Calculations on antimony in place of an tantalum atom in amorphous TaB2 (average over sites) with PBEsol on r²SCAN geometries (remark: not checked against measurements; a learned potential made the glass; some hops end in hardly any well; sites were chosen for an easy hop of the host's atom) yield a ΔE‡ for the hop into a neighboring Ta vacancy of 0.83 eV.
Calculations on potassium in place of an tantalum atom in amorphous TaC (average over sites) with r2SCAN (remark: not checked against measurements; a learned potential made the glass; only 1 site gave a value; sites were chosen for an easy hop of the host's atom) yield a ΔE‡ for the hop into a neighboring Ta vacancy of 0.39 eV.
With PBEsol on r²SCAN geometries, we obtain for Bi on Ta's site in amorphous Cu50Ta50 (mean over sites) (remark: not checked against measurements; a learned potential made the glass; some hops end in hardly any well; only 2 sites gave a value; sites were chosen for an easy hop of the host's atom) a ΔE‡ for the hop into a neighboring Ta vacancy of 0.15 eV.
Calculations on V on Ta's site in amorphous Ru37Ta37N26 (mean over sites) with PBEsol on r²SCAN geometries (remark: not checked against measurements; a learned potential made the glass; only 2 sites gave a value; sites were chosen for an easy hop of the host's atom) yield a ΔE‡ for the hop into a neighboring Ta vacancy of 1.21 eV.